Al4P3As in Pmm2
functional: DFT-HSE06
lowest zone-center optical phonon frequency (negative if imaginary): 106.5 cm⁻¹

GaLuRb2BrCl5 in P1
functional: PET-OMAD-S (machine-learned potential)
remark: doubtful
volume: 30.5 Å^3/atom

NiZrF6 in Fm-3m, +1.5% biaxial strain in the (001) plane, other dimensions held
functional: DFT-PBEsol
maximum spin magnetic moment on a single atom: 1.716 μ_B
strain energy: 5.161 meV atom⁻¹
⟨σ_∥⟩ (tension positive): 3.314 GPa

zirconium germanide ZrGe in Cmcm, +3% biaxial strain in the (001) plane, other dimensions held
functional: PET-OMAD-S (machine-learned potential)
remark: without LO-TO splitting
highest Γ-point phonon frequency: 229 cm⁻¹

SrHe2TiF6 in Fm-3m
functional: DFT-PBEsol
remark: doubtful
harmonic mean of the directional hole effective masses: 6.379 mₑ

ZnHgCdMg2Se5 in Cm
functional: DFT-PBEsol
remark: doubtful
ε_s: 10.9

BaNaTeF in P4/nmm
functional: DFT-r2SCAN
volume: 27.6 Å^3/atom

Mg2HfO4 in Fd-3m, at 12 GPa
functional: PET-MAD-S 1.6 (machine-learned potential)
volume: 10.6 Å^3/atom

indium aluminum gallium selenide In2AlGaSe4 in P1, +1.6% biaxial strain in the (001) plane
functional: sX-LDA
computed lowest direct bandgap: 1.069 eV

Al2Zn2Se3Te2 in P-3m1
functional: PET-OMAD-S+D3(BJ) (machine-learned potential)
formation energy from the elements: -0.42 eV per atom

lutetium scandium sulfide Lu3ScS8 in P1
functional: DFT-PBEsol
lowest zone-center optical phonon frequency (negative if imaginary): 61.12 cm⁻¹
one-third of the trace of the high-frequency dielectric tensor: 8.084
polarization-averaged long-wavelength refractive index: 2.843

AgInS2 in R3m
functional: DFT-PBEsol
remark: without LO-TO splitting
highest Γ-point phonon frequency: 322 cm⁻¹

GaAlSb2O8 in P2, -0.5% biaxial strain in the (001) plane
functional: DFT-r2SCAN
ε_s: 11.4

palladium selenide Pd3Se2 in R32
functional: HSEsol
DOS within ~0.2 eV of E_F: 0.276 states/eV per atom
VRH shear modulus G: 37.67 GPa
aggregate Young's modulus Y (VRH): 101.3 GPa
elastic constant C11: 166.8 GPa
elastic constant C12: 108.8 GPa
elastic constant C13: 65.52 GPa

magnesium cadmium palladium silicide MgCdPd3Si in R3m, -0.8% uniaxial strain along [1-100]
functional: DFT-HSE06
computed bandgap energy: 0.00 eV

Sc2Ru4BCSi2 in Amm2, on the lattice of Sc2Co4BCSi2
functional: PET-OMat-S (machine-learned potential)
lowest zone-center optical phonon frequency (negative if imaginary): 81.51 cm⁻¹